| formula | symmetry | functional | formation energy per atom [eV per atom] |
|---|---|---|---|
| tetragonal Tl3Ge2Br7 | I4/mmm, #139 | r2SCAN+rVV10 | -0.73 |